crystal, case, functional, remark, net W growth per cycle (200 °C) [atoms/nm²]
"two-step (AB) thermal ALD of W on single-crystal W(110), A = WCl₅, B = CH₃CH₂OH", "doses: 10 Pa for 2 s then 100 Pa for 10 s, with 5 s purges", a mean-field microkinetic model on rev-vdW-DF2 (worse than guessing on published processes), "this model missed its lab check; no growth of W, with solid WCl3 favoured; that may be false, as this functional puts deposition too far uphill", 0.00